Q: What does DFT (r2SCAN) give for chalcopyrite CdGeP<sub>2</sub> (I-42d, no. 122)?
A: The electronic permittivity by r2SCAN is 10.80.
When it is measured, the electronic permittivity is 9.85 (chalcopyrite).

Q: What does DFT (r2SCAN) give for RbKAgSeCl (Cmc21)?
A: The electronic permittivity by r2SCAN is 4.49.

Task: estimate the DFT (r2SCAN) result for Bi3ScS6 (P21/c).
Answer: electronic permittivity by r2SCAN 10.58

Task: estimate the DFT (r2SCAN) result for Al<sub>12</sub>Ba<sub>7</sub>NaKO<sub>24</sub>Te (Pm, no. 6).
Answer: electronic permittivity by r2SCAN 3.82

Q: What does DFT (r2SCAN) give for MgSO4 (Cmcm)?
A: The electronic permittivity by r2SCAN is 2.51.

Q: What does DFT (r2SCAN) give for Ga<sub>2</sub>ZnGeN<sub>4</sub> (P-42m, no. 111)?
A: The electronic permittivity by r2SCAN is 5.63.

Task: estimate the DFT (r2SCAN) result for NaSbSe<sub>2</sub> (P2<sub>1</sub>/c, no. 14).
Answer: electronic permittivity by r2SCAN 10.54

Q: What does DFT (r2SCAN) give for Sr<sub>5</sub>MgAl<sub>2</sub>B<sub>6</sub>O<sub>18</sub> (R-3, no. 148)?
A: The electronic permittivity by r2SCAN is 3.02.

Task: estimate the DFT (r2SCAN) result for TaMgBiCaO<sub>6</sub> (P2<sub>1</sub>, no. 4).
Answer: electronic permittivity by r2SCAN 4.76

Task: estimate the DFT (r2SCAN) result for Ti2RuIr2Ge2 (R3m).
Answer: electronic permittivity by r2SCAN 23.73

Q: What does DFT (r2SCAN) give for In<sub>2</sub>GeTe<sub>6</sub> (C2/c, no. 15)?
A: The electronic permittivity by r2SCAN is 11.03.

Q: What does DFT (r2SCAN) give for Er2Sn2O7 (Fd-3m)?
A: The electronic permittivity by r2SCAN is 4.00.

Task: estimate the DFT (r2SCAN) result for ZnBaRbIO<sub>6</sub> (F-43m, no. 216).
Answer: electronic permittivity by r2SCAN 4.37

Task: estimate the DFT (r2SCAN) result for the cesium silver vanadium selenide Cs<sub>2</sub>AgVSe<sub>4</sub> (Fddd, no. 70).
Answer: electronic permittivity by r2SCAN 5.22